Computed values

When diffusive transport of silicon along the Al(111)/TiN(111) coincidence interface (TiN terminated by Ti) (13:12 coincidence cell, rotation angle 16.1°, TiN strained by -1.7% and -1.7%) is calculated with DFT (PBEsol) (remark: the same calculation in r2SCAN missed its lab check; an idealized interface; may depend on the cell's width), the silicon interstitial or interstitialcy migration barrier in the [-101] direction is 0.62 eV and the silicon interstitial or interstitialcy migration barrier in the [1-21] direction is 0.62 eV.
We ran DFT (PBEsol) on Si diffusion along the Σ3 (112)[1-10] symmetric tilt grain boundary in fcc Ir (remark: the same calculation in r2SCAN missed its lab check; may depend on the cell's width) and found that its silicon interstitial or interstitialcy migration barrier in the [11-1] direction is 3.28 eV.